TPSS gives hexagonal FeYO$_3$ [P6$_3$/mmc, #194] (in the ferromagnetic phase) a calculated VBM–CBM gap of 0.00 eV. Measurements on FeYO3 (Pnma) find a band gap of 2.6 eV. GGA-PBE predicts that PtNiGe [Amm2] has a formation energy per atom of -0.33 eV per atom. revTPSS gives Pt$_3$W [I4/mmm, #139] a density of electronic states g(E) within roughly 0.2 eV on either side of the Fermi level of 0.712 states/eV per atom and a Fermi velocity averaged over the Fermi surface of 4.120 10⁵ m/s. MEAM (force field) predicts that CoFeMn [I4mm, #107] (uniaxial strain ε = -1% along [100]) has an E(ε) − E(0) of 0.166 meV/atom and an applied uniaxial stress (σ > 0 for tension) of -0.444 GPa. LDA predicts that Mo2Re2S7Se [P3m1] (+1.5% biaxial strain in the (0001) plane) has a density of electronic states g(E) within roughly 0.4 eV on either side of the Fermi level of 0.424 states/eV per atom. PET-OMat-S (machine-learned potential) predicts that ordered PtNiSi$_{0.5}$Ge$_{1.5}$ [Pm, #6] has a lowest ω$_{opt}$(Γ) (< 0 if imaginary) of 65.42 cm⁻¹. Buckingham (force field) gives rutile TiO2 [P42/mnm] (+0.75% biaxial strain in the (001) plane) an E(ε) − E(0) of 1.580 meV/atom and an average in-plane stress (tensile positive) of 3.305 GPa. SevenNet-0 (machine-learned potential) predicts that ordered NbAs$_{0.25}$P$_{0.75}$ [C2, #5] has a G$_{Hill}$ of 62.15 GPa, a polycrystalline Young's modulus (Hill) of 165.8 GPa, a Poisson's ratio ν$_H$ in the Hill approximation of 0.334, a polycrystalline longitudinal elastic wave velocity v$_l$ of 6.096 km s⁻¹, a transverse wave speed c$_T$ in a polycrystalline solid of 3.044 km s⁻¹ and a θ$_D$ from the mean sound velocity of 397.8 K. GGA-PBEsol predicts that Cu$_3$BiS$_3$ [R$\bar{3}$, #148] (+1.6% biaxial strain parallel to (0001)) has a relative change in the (0001) interplanar spacing of -1.362 %. PET-OMAD-S (machine-learned potential) gives InB2N2P [Cm] a mean atomic volume of 15.0 Å^3/atom. PBE+U predicts that GePbO$_2$ [P4mm, #99] (at p = 3 GPa) has a calculated direct gap E$_g$,dir of 1.768 eV. MACE-MPA-0 (machine-learned potential) predicts that Al$_2$ThC [R$\bar{3}$m, #166] (remark: without LO-TO splitting) has a highest Γ-point phonon frequency of 1013 cm⁻¹. GGA-PBE gives Zr$_2$HfO$_6$ [I4/mmm, #139] (at p = 3 GPa) a calculated direct gap E$_g$,dir of 3.612 eV. LDA predicts that TiCuAl2 [P4/mmm] has a density of electronic states g(E) within roughly 0.2 eV on either side of the Fermi level of 0.455 states/eV per atom and a Fermi velocity averaged over the Fermi surface of 4.561 10⁵ m/s. GGA-PBE gives Sc$_3$BSn [Pm$\bar{3}$m, #221] (uniaxial strain ε = -1% along [111]) an E(ε) − E(0) of 0.963 meV/atom and an applied uniaxial stress (σ > 0 for tension) of -1.479 GPa. r²SCAN gives AlIn$_2$As$_2$Sb [Imm2, #44] (uniaxial strain ε = -1.2% along [001]) a mean atomic volume of 28.6 Å^3/atom.